LDA run on Cd2SeTe in #156 finished: calculated gap between filled and empty levels = 0.029 eV
PET-MAD-S 1.6+D3(BJ) (machine-learned potential) run on In2TeSe in R3m finished: volume = 32.2 Å³ per atom
SevenNet-l3i5 (machine-learned potential) run on ZrTi4N5 in Immm, (001) surface, 22.7 Å film finished: surface energy = 2.54 J/m²
PBE+D3(BJ) run on Re4S3Se2Te3 in Cm finished: density of states within about 0.4 eV of the Fermi level = 0.321 states/eV per atom
LDA (VWN) run on rhombohedral MoS2, ultrathin sheet, 3 ML finished: electron effective mass = 0.74 electron masses
rev-vdW-DF2 run on MoSe4W in #51, ultrathin sheet, 1 monolayer (remark: doubtful: it includes the strain energy of another functional's geometry) finished: formation energy = -0.54 eV per atom
PBE run on alpha-Ta, (0 0 1) face, film thickness 9.8 Å finished: work function = 3.80 eV; vs experimental value: work function 4.15 eV (single crystal, (001) face)
MACE-MPA-0 (machine-learned potential) run on AlCoRhTi in #99 (remark: without LO-TO splitting) finished: highest zone-center phonon = 352 cm⁻¹
optB86b-vdW run on BaCClNS in #11, (0 1 0) face, film thickness 4.6 Å finished: electron affinity = 2.43 eV
PBEsol run on α-quartz O2Si in #152, (0001) face, film thickness 5.5 Å finished: mean distance to the nearest neighbour = 1.586 Å, distance between the film's outermost nuclei = 4.516 Å, shortest distance between two atoms = 1.530 Å
PBEsol run on FeLaSi in #129, (1 0 0) face, film thickness 10.1 Å finished: density of states within about 0.2 eV of the Fermi level = 1.290 states/eV per atom
PBEsol run on BiNa2O6V in #146 finished: density = 5.193 g/cm³, mean distance to the nearest neighbour = 1.994 Å, lattice constant a = 5.360 Å, lattice constant c = 15.50 Å, mean distance from Na to its 3 nearest neighbours = 2.347 Å